Crystal, Symmetry, Case, Functional, Remark, Calculated lowest direct band-gap energy E_dir [eV]
Al3GaP3As, "Cm, monoclinic", -1% biaxial strain in the (001) plane, DFT-PBEsol, -, 1.601
Ge13Si, "R3m, rhombohedral", +3% biaxial strain in the (10-10) plane, PBEsol0, -, 0.722
Ge3N4, "P6_3/m, hexagonal", at 20 GPa, HSE06@PBE, -, 4.620
ScGe2SbSe5, -, "2D form, -3% biaxial strain in its plane", DFT-PBEsol, -, 0.768
Cd2PI, R3m, -, RPBE, -, 0.277
TaSbO5, Pm, -, HSE06@PBE, -, 3.985
Hf5SnN8, "F-43m, cubic", -, vdW-DF-cx, -, 0.795
TaAgRb2S4, "Fddd, orthorhombic", -, HSE06@PBE, -, 3.715
ZnHgCd2S4, "P3m1, trigonal", -3% uniaxial strain along [11-20], PBE+D3, -, 0.628
Pt3HfS8, "C2/m, monoclinic", on the lattice of HfPt3Se8, DFT-HSE06, -, 1.761
TiHf2O6, "P-3m1, trigonal", at 20 GPa, PBE0, -, 4.610
Ca2SnSe6O, -, sheet, HSE06@PBE, -, 2.595
ordered In0.5Ga0.5Se, -, "2D form, +0.75% biaxial strain in its plane", HSE06+D3(BJ), -, 2.507
GeSi4C7, P-6, -, GFN1-xTB (tight binding), doubtful: it relaxed to a cell whose proportions differ from the given one's by over 8%, 0.684
AuCsSe, "Cmcm, orthorhombic", +2.4% uniaxial strain along [100], DFT-PBE, -, 1.851
LiNaP2F12, "R-3m, rhombohedral", -, DFT-PBE, -, 7.123